According to rev-vdW-DF2, the Si-terminated NiSi2(111) slab with Ir substituted at one Si site 4.6 Å below the surface (remark: this method missed its lab check on pure metals) has an energy to replace one silicon atom with iridium using the elemental solids as reservoirs of -0.09 eV.
According to RPBE on rescaled rev-vdW-DF2 geometries, the (100) face of tungsten with one scandium atom incorporated substitutionally in its first atomic layer (remark: the same calculation in rev-vdW-DF2 missed its lab check on pure metals) has an energy to replace one tungsten atom with scandium using the elemental solids as reservoirs of -1.92 eV and an energy of the impurity at this site relative to the same kind of site 4.6 Å deep (negative means more stable here) of -2.70 eV.
At the RPBE on r²SCAN geometries level, amorphous Ru46W28N26 with one Ru atom replaced by Y (site-averaged) (remark: not checked against measurements; a learned potential made the glass; the glass settled further at some sites; only 2 sites gave a value) shows a ΔE_sub, reference: bulk Y, bulk Ru of -0.34 eV.
At the RPBE on rescaled rev-vdW-DF2 geometries level, Ta in place of one Co atom 1.9 Å below the Co/Si-terminated CoSi2(110) surface (Ta relaxes off the site) (remark: the same calculation in rev-vdW-DF2 missed its lab check on pure metals; metastable, as the impurity lies lower away from the site) shows an energy to replace one cobalt atom with tantalum, using solid tantalum and ferromagnetic solid cobalt as reservoirs of 1.80 eV.
According to r²SCAN+rVV10 on rescaled rev-vdW-DF2 geometries, niobium replacing one molybdenum atom 4.6 Å below the tetragonal MoSi2(110) surface terminated by molybdenum and silicon (remark: the same calculation in rev-vdW-DF2 missed its lab check on pure metals) has an energy to replace one molybdenum atom with niobium using the elemental solids as reservoirs of 0.24 eV.
At the BEEF-vdW on rescaled rev-vdW-DF2 geometries level, the Al-terminated RuAl(100) slab with Sc substituted at one Al site 2.8 Å below the surface (remark: the same calculation in rev-vdW-DF2 missed its lab check on pure metals) shows an energy to replace one aluminum atom with scandium using the elemental solids as reservoirs of 0.24 eV and an energy of the impurity at this site relative to the same kind of site 5.8 Å deep (negative means more stable here) of -0.01 eV.
At the BEEF-vdW on rescaled rev-vdW-DF2 geometries level, Pt in place of one Ru atom 2.3 Å below the Ru(10-11) surface (remark: the same calculation in rev-vdW-DF2 missed its lab check on pure metals) shows an energy to replace one ruthenium atom with platinum using the elemental solids as reservoirs of 0.33 eV and an energy of the impurity at this site relative to the same kind of site 4.4 Å deep (negative means more stable here) of 0.30 eV.
At the RPBE on rescaled rev-vdW-DF2 geometries level, the (0001) face of titanium with one scandium atom incorporated substitutionally in its first atomic layer (remark: the same calculation in rev-vdW-DF2 missed its lab check on pure metals; magnetic, but relaxed without spin) shows an energy to replace one titanium atom with scandium using the elemental solids as reservoirs of -0.30 eV and an energy of the impurity at this site relative to the same kind of site 4.5 Å deep (negative means more stable here) of -0.54 eV.
According to RPBE on rescaled rev-vdW-DF2 geometries, Ge_Si in Ti5Si3(0001) (Si/Ti-terminated, site depth 5.1 Å) (remark: the same calculation in rev-vdW-DF2 missed its lab check on pure metals; run without spin, though it may be magnetic) has an energy to replace one silicon atom with germanium using the elemental solids as reservoirs of 0.24 eV.
At the RPBE on rescaled rev-vdW-DF2 geometries level, Al-terminated NiAl(100) with one Al atom in the surface plane replaced by Ga (remark: the same calculation in rev-vdW-DF2 missed its lab check on pure metals; the clean slab may be magnetic) shows an E_form(Ga_Al) with respect to GaH3(g) − 3/2 H2(g) and solid Al of -1.06 eV.
According to BEEF-vdW on rescaled rev-vdW-DF2 geometries, the Si/Ti-terminated (210) face of TiSi with one platinum atom substituted at a top-layer silicon site (lattice constants b < c < a) (remark: the same calculation in rev-vdW-DF2 missed its lab check on pure metals) has an energy to replace one silicon atom with platinum using the elemental solids as reservoirs of 0.51 eV and an energy of the impurity at this site relative to the same kind of site 5.0 Å deep (negative means more stable here) of -0.15 eV.
According to BEEF-vdW on rescaled rev-vdW-DF2 geometries, one hydrogen atom incorporated on the zirconium sublattice of ZrSi2 at 4.3 Å below the silicon-terminated (021) face (axes c < a < b, H sits at the side of the vacancy, whose formation is included) (remark: the same calculation in rev-vdW-DF2 missed its lab check on pure metals) has a substitution energy of H for Zr, H from gaseous ½ H2, Zr returned to solid Zr of 4.78 eV and an energy of the impurity at this site relative to the same kind of site 4.6 Å deep (negative means more stable here) of 0.13 eV.
At the RPBE on rescaled rev-vdW-DF2 geometries level, Ni_Mo in Mo(111) (site depth 2.5 Å) (remark: the same calculation in rev-vdW-DF2 missed its lab check on pure metals) shows a substitution energy E_sub (Ni from FM bulk Ni, Mo to bulk Mo) of 0.92 eV and an energy of the impurity at this site relative to the same kind of site 5.2 Å deep (negative means more stable here) of -0.07 eV.
According to BEEF-vdW on rescaled rev-vdW-DF2 geometries, Al/Co-terminated CoAl(110) with one Co atom 4.1 Å below the surface replaced by Sc (remark: the same calculation in rev-vdW-DF2 missed its lab check on pure metals) has an energy to replace one cobalt atom with scandium, using solid scandium and ferromagnetic solid cobalt as reservoirs of 2.10 eV.
According to r2SCAN, amorphous Ni60Nb40 with one Nb atom replaced by Si (site-averaged) (remark: not checked against measurements; a learned potential made the glass; only 2 sites gave a value) has a ΔE_sub, reference: bulk Si, bulk Nb of -0.48 eV.
At the r2SCAN level, amorphous Pd80Si20 with one Pd atom replaced by Ag (site-averaged) (remark: not checked against measurements; a learned potential made the glass) shows a ΔE_sub, reference: bulk Ag, bulk Pd of 0.58 eV.
At the RPBE on rescaled rev-vdW-DF2 geometries level, H in place of one Co atom 3.0 Å below the Co/Si-terminated CoSi(100) surface (H sits at the side of the vacancy, whose formation is included) (remark: the same calculation in rev-vdW-DF2 missed its lab check on pure metals; the clean slab may be magnetic) shows a substitution energy of H for Co, H from gaseous ½ H2, Co returned to ferromagnetic solid Co of 1.81 eV.
According to RPBE on rescaled rev-vdW-DF2 geometries, Zn in place of one Ni atom 5.2 Å below the ferromagnetic Ni(100) surface (remark: the same calculation in rev-vdW-DF2 missed its lab check on pure metals) has an energy to replace one nickel atom with zinc, using solid zinc and ferromagnetic solid nickel as reservoirs of -0.40 eV.
At the rev-vdW-DF2 level, the Sc-terminated ScSi(010) slab with Hf substituted at one Sc site 2.6 Å below the surface (c shortest, b longest axis (c < a < b)) (remark: this method missed its lab check on pure metals) shows an energy to replace one scandium atom with hafnium using the elemental solids as reservoirs of 0.18 eV.
At the PBEsol on r²SCAN geometries level, Be on Ru's site in amorphous Ru70Ta30 (mean over sites) (remark: not checked against measurements; a learned potential made the glass) shows a ΔE_sub, reference: bulk Be, bulk Ru of -0.35 eV.
At the rev-vdW-DF2 level, substitutional Rh at the Ti site 0.6 Å below the Si/Ti-terminated C54-TiSi2(131) surface (lattice parameters a < b < c) (remark: this method missed its lab check on pure metals) shows an energy to replace one titanium atom with rhodium using the elemental solids as reservoirs of -0.30 eV and an energy of the impurity at this site relative to the same kind of site 4.6 Å deep (negative means more stable here) of -0.70 eV.
At the RPBE on r²SCAN geometries level, Zn on W's site in amorphous Ta40W35Si25 (mean over sites) (remark: not checked against measurements; a learned potential made the glass; only 2 sites gave a value) shows a ΔE_sub, reference: bulk Zn, bulk W of 0.35 eV.
According to BEEF-vdW on rescaled rev-vdW-DF2 geometries, Ge_Ni in NiSi(010) (Ni/Si-terminated, site depth 0.1 Å) (shortest axis b, longest axis c, germanium relaxes out of the lattice site) (remark: the same calculation in rev-vdW-DF2 missed its lab check on pure metals) has an energy to replace one nickel atom with germanium, using solid germanium and ferromagnetic solid nickel as reservoirs of 0.58 eV and an energy of the impurity at this site relative to the same kind of site 5.0 Å deep (negative means more stable here) of -2.52 eV.
According to PBEsol on r²SCAN geometries, V on Ta's site in amorphous Ta39Al14N47 (mean over sites) (remark: not checked against measurements; a learned potential made the glass) has a ΔE_sub, reference: bulk V, bulk Ta of 0.35 eV.